Calculated properties

1. Ba$_{3}$Ga$_{3}$N$_{5}$ (space group C2/c, #15): r2SCAN+rVV10 calculated band-gap energy 1.9 eV
2. YIn$_{3}$N$_{4}$ (space group Cm, #8): hybrid DFT (HSE06) calculated band-gap energy 1.3 eV
3. Ba$_{2}$Si$_{3}$O$_{8}$ (dibarium trisilicate) (space group P2$_{1}$, #4): DFT (r2SCAN) calculated band-gap energy 5.2 eV
4. Pb$_{7}$CdTi$_{8}$O$_{24}$ (space group Pm$\bar{3}$m, #221): DD-r2SCANH with spin-orbit coupling calculated band-gap energy 2.8 eV
5. anti-K2NiF4-type Ca$_{4}$Sb$_{2}$O: hybrid DFT (HSE06) calculated band-gap energy 1.5 eV
6. LaMg11Hg (space group C2/m): BEEF-vdW calculated band-gap energy 0.0 eV
7. Ba3Te2O9 (space group P63/mmc): DFT (r2SCAN) calculated band-gap energy 3.4 eV
8. BeZnSn2As4 (space group I-42m): hybrid DFT (HSE06) calculated band-gap energy 0.8 eV
9. LiAsO$_{3}$ (lithium metaarsenate) (space group C2/c, #15): hybrid DFT (HSE06) calculated band-gap energy 5.3 eV
10. NaBS$_{2}$ (sodium metathioborate) (space group R$\bar{3}$c, #167): DFT (r2SCAN) calculated band-gap energy 2.9 eV
11. rhombohedral Sb2Se3 (space group R-3m): rev-vdW-DF2 calculated band-gap energy 0.0 eV [lab value: Sb2Se3 (Pnma): band gap = 1.2 eV (300 K)]
12. TlCd(NO$_{2}$)$_{3}$ (space group R3, #146): hybrid DFT (HSE06) calculated band-gap energy 3.8 eV